DFT results

We ran HISS on BaSr2SnN (space group P2/m) and found that its density of states within about 0.4 eV of the Fermi energy is 0.777 states/eV per atom.

We ran GGA-PBEsol on the (010) face of hafnium tungsten titanium oxide Hf2WTiO8 (space group Imm2) (thickness t = 10.1 Å) and found that its computed energy gap is 0.00 eV.

When the neutral point defect V_F in AgTeF6 (space group Fm-3m) (supercell of 32 atoms) is calculated with GGA-PBEsol, the density of states within about 0.4 eV of the Fermi energy is 0.156 states/eV per atom.

When the point defect Sn_Al in Cr-Al compound Cr3Al (space group Pm-3n) (on 1 of 8 sublattice sites) is calculated with mBEEF, the density of states within about 0.4 eV of the Fermi energy is 0.676 states/eV per atom.

When KLi2AsBr6 (space group R-3) is calculated with PET-OMAD-S (machine-learned potential), the bulk modulus is 13 GPa.

We ran GGA-PBEsol on the (100) surface of LiAgSO4 (space group I-4) (10.1 Å film) and found that its specific surface energy is 0.30 J/m².

When the neutral point defect V_Se (site 1 of 2) in Sr5SSe4 (space group I4/mmm) (30-atom cell, chemical potentials of the pure elements) is calculated with HSE (remark: doubtful: it includes the strain energy of another functional's geometry), the E_f is 4.92 eV.

When Cd2Hg3Se2TeS2 (space group Pm) is calculated with Stillinger-Weber (force field), the mean atomic volume is 27.8 Å³ per atom.